{"compound": "Na2CdGeSe2S2", "space_group": "C2", "method": "DFT-PBEsol", "εs": 14.5}
{"compound": "Be2CdZnS4", "space_group": "P3m1", "method": "DFT-PBEsol", "εs": 8.6}
{"compound": "rock-salt CaO", "method": "N12", "εs": 16.3, "expt.": "static permittivity = 11.8 (283 K, at 2 MHz)"}
{"compound": "BaCu2O2", "space_group": "I41/amd", "system": "+6.75% shear strain between [001] and [100]", "method": "r2SCAN+D3(BJ)", "εs": 14.4}